{"compound": "CdZrO3", "space_group": "Pnma", "method": "PBEsol", "ΘD (elastic) [K]": 473.5}
{"compound": "Cu1 Rh1 Si1 Zn1", "space_group": "F-43m", "method": "r2SCAN", "formation energy [eV/atom]": -0.15}